First-principles data

| compound | space group | functional | DOS at the Fermi level [per eV per atom] |
|---|---|---|---|
| Co2Pd6Cu | Fmmm, orthorhombic | DFT (r2SCAN) | 0.50 |
| Ti4C2P | Cmcm, orthorhombic | DFT (r2SCAN) | 0.36 |